compound & space group & case & method & surface energy [J/m2] \\
\hline
(109) Ni₃YP₃ surface & #139 & no spin & GGA-PBEsol & 1.2 \\
Ca2ZnSb2 & I-42d & (110) surface & r2SCAN+rVV10 & 0.8 \\